DFT results

PET-MAD-S 1.6 (machine-learned potential) gives Sc3Cu4Si2 [P-62m] a lowest q = 0 optical phonon frequency ν_opt (minus sign if imaginary) of 122.0 cm^-1.
DFT (LDA) gives Li2AuCl [Fm-3m] a lowest q = 0 optical phonon frequency ν_opt (minus sign if imaginary) of 35.54 cm^-1.
r2SCAN+D3(BJ) predicts that 2H-TaS2 [P63/mmc] (+1.5% uniaxial strain along [1-100]) has a lowest q = 0 optical phonon frequency ν_opt (minus sign if imaginary) of 25.25 cm^-1.
HISS gives VCuZn6 [P4/mmm] a lowest q = 0 optical phonon frequency ν_opt (minus sign if imaginary) of 103.6 cm^-1.
SOGGA predicts that cubic ScN (+4.5% uniaxial strain along [111]) has a lowest q = 0 optical phonon frequency ν_opt (minus sign if imaginary) of 275.0 cm^-1.
PET-OMat-S (machine-learned potential) gives WGe5C6 [C222] (on the lattice of WSi5C6) a lowest q = 0 optical phonon frequency ν_opt (minus sign if imaginary) of 118.5 cm^-1.
r2SCAN+rVV10 predicts that Au2WS4 [I-42m] (on the lattice of Ag2WS4) has a lowest q = 0 optical phonon frequency ν_opt (minus sign if imaginary) of 32.90 cm^-1.
DFT-r2SCAN gives ordered Sr0.75Ca0.25Se2 [P2] (+0.8% uniaxial strain along [001]) a lowest q = 0 optical phonon frequency ν_opt (minus sign if imaginary) of 53.29 cm^-1.